Simulation summary

1. L12 La3In (Pm-3m): r2SCAN N(E) within ~0.4 eV of EF 1.192 states/eV per atom
2. ordered Zr0.75Ti0.25C (Pm-3m), Cl substitutional on C (next to 6 Zr), substituted fraction x = 1/16: LDA N(E) within ~0.4 eV of EF 0.233 states/eV per atom
3. ZrTa2C3 (Pmmn): LAK (remark: doubtful) N(E) within ~0.4 eV of EF 0.257 states/eV per atom
4. SrCu2As2 (P-3m1), S substituting for As, 8.33% S: r2SCAN N(E) within ~0.4 eV of EF 0.625 states/eV per atom
5. magnesium mercury nitride (MgHg2N2) (P-3m1): MS2 N(E) within ~0.4 eV of EF 0.333 states/eV per atom
6. ordered In0.5Ga0.5Sb (R3m): PBE+D3(BJ) (remark: doubtful) N(E) within ~0.4 eV of EF 0.053 states/eV per atom
7. ordered CuS0.5Te0.5 (P4mm), Sb substitutional on S, with 25% antimony: LDA N(E) within ~0.4 eV of EF 0.504 states/eV per atom
8. hafnium zirconium titanium nitride (Hf2ZrTiN4) (Pmmm): revTPSS N(E) within ~0.4 eV of EF 0.349 states/eV per atom
9. A15 trivanadium silicide: r2SCAN+rVV10 N(E) within ~0.4 eV of EF 1.187 states/eV per atom
10. MgMn6Ga3As3 (P-6m2): LAK N(E) within ~0.4 eV of EF 0.479 states/eV per atom, degree of spin polarisation around EF -0.82 %, largest local spin magnetic moment μ_spin 2.748 Bohr magnetons
11. Ti3Se4 (P63/m), S substituting for Se (4-fold site), 1 in 16: GFN1-xTB (tight binding) (remark: doubtful: it relaxed to a cell whose proportions differ from the given one's by over 8%) N(E) within ~0.4 eV of EF 2.364 states/eV per atom
12. Si7C (Amm2), Sb substitutional on Si (site 5 of 5), substituted fraction x = 1/28: LAK (remark: doubtful) N(E) within ~0.4 eV of EF 0.095 states/eV per atom
13. orthorhombic dimolybdenum carbide: PBE N(E) within ~0.4 eV of EF 0.581 states/eV per atom
14. CoPd3 (Pm-3m): PBE N(E) within ~0.4 eV of EF 1.475 states/eV per atom, degree of spin polarisation around EF -63.19 %, largest local spin magnetic moment μ_spin 2.170 Bohr magnetons, orientationally averaged unscreened plasma frequency 5.997 eV, ⟨ρλ⟩ (orientational average) 6.683 10⁻¹⁶ Ω m², mixing energy relative to Pd and Co in the Fm-3m structure 41.61 meV per atom; vs experiment: CoPd3 (phase not stated): ordered moment 1.92 μB (for Co, neutron diffraction)
15. gamma-brass Ir2Zn11: PBE (remark: doubtful) N(E) within ~0.4 eV of EF 0.319 states/eV per atom
16. Si4C3Ge (P-43m), neutral vacant Ge site, 64-atom simulation cell: PBE (remark: doubtful) N(E) within ~0.4 eV of EF 0.054 states/eV per atom
17. SnCuO2 (P4mm), Li substituting for Cu, 1 in 8: rVV10 (remark: doubtful) N(E) within ~0.4 eV of EF 0.441 states/eV per atom
18. Nb2AlC MAX phase: r2SCAN N(E) within ~0.4 eV of EF 0.338 states/eV per atom
19. Mg10Al3In (Cm): PBE N(E) within ~0.4 eV of EF 0.380 states/eV per atom, ΔH_mix relative to Mg5In2 (C2/m) and Mg5Al2 (C2/m) 0.238 meV per atom
20. Co2Ni2SiGe (Pm): r2SCAN N(E) within ~0.4 eV of EF 0.585 states/eV per atom, degree of spin polarisation around EF -33.86 %, largest local spin magnetic moment μ_spin 1.150 Bohr magnetons
21. rhombohedral Sb (R-3m): PBE (remark: doubtful) N(E) within ~0.4 eV of EF 0.206 states/eV per atom
22. InBNSb (P3m1), Si substituting for Sb, under -1.2% of biaxial strain in the (0001) plane (on the ordered crystal's own axes), 1 in 9: PBEsol N(E) within ~0.4 eV of EF 0.137 states/eV per atom
23. TaTi2Se6, sheet: PBEsol N(E) within ~0.4 eV of EF 0.441 states/eV per atom
24. ordered Hf0.5Zr0.5N (Pm), C substitutional on N (site 2 of 6), with 16.7% carbon: LDA N(E) within ~0.4 eV of EF 0.292 states/eV per atom